Ni5HfSc4 [P4/mmm]; DFT (PBEsol); calculated band gap 0.0 eV
plutonium(III) bromide (PuBr3), two-dimensional (2D) nanosheet; HSE06 hybrid DFT (remark: doubtful); calculated band gap 2.7 eV
Mg4STe3 [P3m1]; CAM-B3LYP; calculated band gap 5.4 eV
In5Ga3As8 [C2/m]; r2SCAN+rVV10; calculated band gap 0.0 eV
ZnIr2Ta2 [P4/mbm]; SCAN; calculated band gap 0.0 eV
Ga3CuNd [I4mm]; HSE06 hybrid DFT; calculated band gap 0.0 eV
ZnHgSe2 [Cm], Pm configuration, 50% heteroatomic pairs; MS0 (remark: doubtful: the gap is so narrow that the bands may be crossed or inverted); calculated band gap 0.0 eV
VZrS2 [Pmma]; HSE06 hybrid DFT; calculated band gap 0.0 eV
TiTa2Mo [Fm-3m]; rMS-RPBEl; calculated band gap 0.0 eV
CdCa2O3 [P-3m1]; LC-ωPBE; calculated band gap 9.3 eV
In2Al3AgSe8 [P-4]; HSE06 hybrid DFT; calculated band gap 1.7 eV
GaBN2 [P-4m2]; GW (G0W0 from HSE06); calculated band gap 4.8 eV
CoTaTe5 [Cmcm]; r2SCAN+rVV10; calculated band gap 0.0 eV
AlIn2N2Sb [P-3m1]; r2SCAN meta-GGA; calculated band gap 0.0 eV
SnCu2BaGe [I4mm], +2.4% equibiaxial strain in (001), other strain components zero; HSE06 hybrid DFT; calculated band gap 0.0 eV
W2S3 [P2_1/m]; HSE06 hybrid DFT; calculated band gap 0.0 eV
Ba2Si3O8 [C2/m], on the lattice of Sr2Si3O8; HSE06 hybrid DFT; calculated band gap 5.5 eV
T′-lanthanum copper oxide [I4/mmm], +1.6% equibiaxial strain in (100), other strain components zero; optB88-vdW+U; calculated band gap 0.0 eV
In2SmO4Cl [P4/mmm]; HSE06 hybrid DFT; calculated band gap 0.0 eV
Al3InP3Sb [Pmm2]; GW (G0W0 from PBE); calculated band gap 1.5 eV
VZrS2Se2 [P-3m1]; DFT-LDA; calculated band gap 0.0 eV
LiAgB2S4 [I-4], +1.12% shear strain between [110] and [001]; HSE06 hybrid DFT; calculated band gap 3.0 eV
C5FeO5 [C2/c], at 0.5 GPa; r2SCAN+rVV10; calculated band gap 3.8 eV
C4H5BrN2O [P-1], at a pressure of 2 GPa; HSE06+D3(BJ); calculated band gap 4.9 eV